Computed values

crystal  symmetry  case  method  remark  net spin magnetic moment per cell [μB]  maximum spin magnetic moment on a single atom [μB]
Ga2SeS  P63mc  P substituting for S, under -1.5% of biaxial strain in the (0001) plane, 1 in 8  SCAN  doubtful: the moment doesn't fit the electron count, so bands are partly filled on this k-mesh  0.562  0.068
orthorhombic ordered Sn0.5Ge0.125Si0.375  Pmm2, #25  silicon-site arsenic (site 1 of 3), 16.7% As  SCAN  doubtful  0.492  0.065
orthorhombic MnFe2Al  Immm, #71  neutral aluminum vacancy, under +0.75% of biaxial strain in the (100) plane ({110} on the underlying cubic axes), 32-atom cell  LAK  doubtful: the moment doesn't fit the electron count, so bands are partly filled on this k-mesh  32.73  3.527
Ba2TiPbO6  Fm-3m  neutral Ba vacancy, 30-atom cell  RPBE  doubtful: the moment doesn't fit the electron count, so bands are partly filled on this k-mesh  1.808  0.116